We ran SCAN on Hg2BeTe3 (space group Cmc21, No. 36) and found that its calculated direct band gap is 0.52 eV.

When NiPd3 (space group I4/mmm, No. 139) is calculated with r²SCAN, the mass per unit volume is 11.20 g/cm^3, the signed distance to the hull of all other phases (positive above) is 44 meV per atom, the cohesive energy (E_coh) is 4.22 eV per atom and the Fermi-level density of states is 1.07 per eV per atom.

When InGa2AlO6 (space group Pna21, No. 33) is calculated with r²SCAN, the mass per unit volume is 5.78 g/cm^3, the signed distance to the hull of all other phases (positive above) is 34 meV per atom and the cohesive energy (E_coh) is 5.15 eV per atom.

When ZnInAsTe (space group Pmn21, No. 31) is calculated with r2SCAN+rVV10, the mass per unit volume is 5.65 g/cm^3, the signed distance to the hull of all other phases (positive above) is 8 meV per atom and the cohesive energy (E_coh) is 2.91 eV per atom.

When the (111) face of Ca3Ir (space group Pnma, No. 62) is calculated with r²SCAN, the vacuum work function is 2.71 eV.

We ran r²SCAN on K3AlO3 (space group C2/m, No. 12) and found that its magnetic moment is 0.00 μ_B/atom.

We ran r²SCAN on Ag2ZnP2O7 (space group P42/mnm, No. 136) and found that its formation energy per atom is -1.75 eV per atom.

We ran the study of doping limits (r2SCAN, against HSE06's band edges) on GeSiS4 (space group I-4, No. 82) and found that its n-type doping limit below the conduction band minimum is 0.375 eV and its E_pin(p-type) − E_VBM is 0.20 eV.